cubic PtAl2 (space group Fm-3m, No. 225), off-center substitutional C at the Al site by RPBE + defect scattering theory (remark: not checked against measurements) → Δρ0/c in the dilute limit 8.35 μΩ cm per at.%
monoclinic CuAl (space group C2/m, No. 12), Ru replacing Cu (RuCu), Cu sublattice 4i, first neighbor Al, first-neighbor distance 2.38 Å, cell choice β = 125° by PBEsol + defect scattering theory (remark: not checked against measurements) → direction-averaged residual resistivity per atomic percent in the dilute limit 12.1 μΩ cm per at.%